Calculated properties

- Al3Zr4 [P6/mmm], vacancy–O defect pair (V_Al–O_i): DFT (PBEsol) (remark: not checked against measurements; a lower pair with a displaced host atom isn't counted) defect formation energy relative to the lowest-energy O site at the Zr-rich limit where a native defect becomes spontaneous 0.60 eV, defect formation energy relative to the lowest-energy O site at the Al-rich limit where a native defect becomes spontaneous 2.18 eV, relative formation energy of O (most stable site = 0) at chemical potentials midway between the two limits 1.39 eV
- Al2Pt [Fm-3m], O in an interstitial position, one host Pt atom pushed out of its lattice position: DFT (r2SCAN) (remark: not checked against measurements; a lower pair with a displaced host atom isn't counted) defect formation energy relative to the lowest-energy O site at the Pt-rich limit where a native defect becomes spontaneous 0.00 eV, defect formation energy relative to the lowest-energy O site at the Al-rich limit where a native defect becomes spontaneous 0.99 eV, relative formation energy of O (most stable site = 0) at chemical potentials midway between the two limits 0.25 eV
- PtSi [Pnma], O substituting for Si in an off-center position: DFT (PBEsol) (remark: not checked against measurements; a lower pair with a displaced host atom isn't counted; the crystal distorts easily, so it may depend on the cell; may depend on the cell's size; only metastable, as the same atoms are lower as a pair) defect formation energy relative to the lowest-energy O site at the Pt-rich limit where a native defect becomes spontaneous 1.28 eV, defect formation energy relative to the lowest-energy O site at the Si-rich limit where a native defect becomes spontaneous 3.20 eV, relative formation energy of O (most stable site = 0) at chemical potentials midway between the two limits 2.24 eV
- Ta [Im-3m], vacancy–O defect pair (V_Ta–O_i): DFT (r2SCAN) (remark: not checked against measurements) formation energy relative to the most stable O site 2.21 eV
- Al3Ni2 [P-3m1], O in an interstitial position, one host Ni atom pushed out of its lattice position: DFT (r2SCAN) (remark: not checked against measurements; a lower pair with a displaced host atom isn't counted) defect formation energy relative to the lowest-energy O site at the Ni-rich limit where a native defect becomes spontaneous 0.00 eV, defect formation energy relative to the lowest-energy O site at the Al-rich limit where a native defect becomes spontaneous 0.74 eV, relative formation energy of O (most stable site = 0) at chemical potentials midway between the two limits 0.25 eV
- TiAl2 [Cmmm], vacancy–O defect pair (V_Al–O_i), Al vacancy at the 4j site, setting with a < b: RPBE (remark: not checked against measurements) defect formation energy relative to the lowest-energy O site at the Al-rich limit where a native defect becomes spontaneous 1.24 eV, defect formation energy relative to the lowest-energy O site at the Ti-rich limit where a native defect becomes spontaneous 0.54 eV, relative formation energy of O (most stable site = 0) at chemical potentials midway between the two limits 0.89 eV